Compound  System  Functional  Remark  Bader charge of F (with the core hole, counting its charge) [e]  Adsorbate's gain of Bader electrons with the core hole (which overstates the charge transfer)
fluorinated monoclinic HfO₂(001) with 7.6 × 10¹⁴ bridging F atoms/cm²  F atom (bonded to Mo; F-Mo 1.83 Å) of intact adsorbed MoF6, adsorbate coverage of 0.95 per nm²  r2SCAN on r2SCAN+rVV10 geometries  one of several forms of this termination; the surface is metastable, as it has a lower form; partly dissociated, with a bond stretched by over 18%; at best metastable, as a reacted form is lower; less sure, as electrons probably drifted into a level that the hole pulls down  0.07  0.37